BiInO$_2$ (C2/c) was studied in MACE-MPA-0 (machine-learned potential), where its mean atomic volume equals 17.1 Å3/atom.
Within DFT-HSE06, LiCa2AgCl6 (R3) (+1% biaxial strain in the (0001) plane) is found to have a lattice strain perpendicular to the (0001) planes of -1.051 %.
Cd$_3$SeTe$_3$Zn (P3m1) was studied in MS2, where its E$_f$ equals -0.43 eV per atom.
Within HSE03, Ag$_5$Al$_2$ (I4/mmm) (at 5 gigapascals) is found to have a mean atomic volume of 16.1 Å3/atom.
HfZrCuAuSn4 (Pmm2) was studied in DFT-PBEsol, where its near-Fermi-level density of states (DOS, window half-width ≈ 0.2 eV) equals 0.472 states/eV per atom.
β-SSn was studied in DFT-HSE06, where its effective mass of electrons equals 0.23 m₀. In experiments on SSn (orthorhombic, Pnma), the electron mass is 0.45 m_e (density-of-states).
Within TM, F$_7$K$_3$Mg$_2$ (I4/mmm) (remark: doubtful: it includes the strain energy of another functional's geometry) is found to have an E$_f$ of -3.32 eV per atom.
Within DFT (LDA), monoclinic HfS₃Se₃SnZr (Cm) (lattice fixed to that of HfZrTiS₃Se₃) (remark: doubtful: the gap is so narrow that the bands may be crossed or inverted) is found to have a theoretical minimum vertical band gap of 0.623 eV.
Within HSE03+SOC, InGa3Al3As7 (R3m) is found to have a mean atomic volume of 23.8 Å3/atom.
Within SevenNet-l3i5 (machine-learned potential), IrCu11 (P-62m) is found to have an E$_f$ of 0.05 eV per atom.
Within LDA (VWN), wurtzite OZn (+1.2% biaxial strain parallel to (10-10)) is found to have a theoretical band gap of 0.66 eV. In experiments on unstrained OZn (P63mc), the band gap is 3.3 eV (298 K).
Sc4SiS4 (Cc) was studied in DFT-PBEsol, where its mean atomic volume equals 18.8 Å3/atom.